Simulation summary

Q: What does PET-MAD-S 1.6+D3(BJ) (machine-learned potential) give for ordered GaSe0.75S0.25 [P3m1, No. 156]?
A: The volume is 23.6 Å³ per atom.

Task: estimate the DFT-PBEsol result for Th3Tl5 [Cmcm, No. 63].
Answer: density of states within about 0.4 eV of the Fermi level 0.616 states/eV per atom